DFT results

formula; symmetry; system; method; density of states within about 0.4 eV of the Fermi level [states/eV per atom]
ZrWCO; R3m; Nb substituting for Zr, 1 in 7; PBEsol; 0.325